Ti5Mo4Ni (space group P4/mmm)
functional: DFT-PBEsol
remark: without LO-TO splitting
highest Γ-point phonon frequency: 294 cm⁻¹

orthorhombic TiAlMo5 (space group Fmm2), pressure: 1.5 GPa
functional: PET-OMAD-S (machine-learned potential)
volume per atom: 15.1 Å³/atom

monoclinic HgTeSe2 (space group C2/m)
functional: HSE06+D3(BJ)
theoretical band-gap energy: 0.79 eV

Ag3AuIn8 (space group I4/m)
functional: DFT-PBEsol
energy relative to the P422 ordering: 0.954 meV/atom

hexagonal MgSnB4 (space group P6/mmm)
functional: PET-MAD-S 1.6 (machine-learned potential)
volume per atom: 10.9 Å³/atom

Ag4Au5Zn (space group P2/m), +1% uniaxial strain along [100]
functional: DFT (r2SCAN)
volume per atom: 17.1 Å³/atom

hexagonal La3MnSb5 (space group P63/mcm), same cell size and shape as La3TiSb5
functional: EV93
near-EF spin polarization: 21.70 %
maximum site-projected spin moment: 3.393 μB

triclinic Li7Nb12N24 (space group P-1), same cell size and shape as Li7Nb12O24
functional: hybrid DFT (HSE06)
N(E) within ~0.4 eV of EF: 0.158 states/eV per atom